At the r2SCAN+rVV10 level, La5Se5S2 (space group C2/m) shows an average QTAIM charge of La of 1.82 e, an average QTAIM charge of Se of -1.30 e and an average QTAIM charge of S of -1.31 e.

According to r²SCAN, RaRhF5 (space group Immm) has an electron density-of-states effective mass of 2.2 m0, a 300 K effective density of conduction-band states NC of 8.2e+19 per cm³, a splitting between the lowest and second-lowest conduction bands of 2.43 eV, a hole effective mass mh* of 11 m0, a density of states effective mass of holes of 12 m0 and a NV (300 K) of 1.1e+21 per cm³.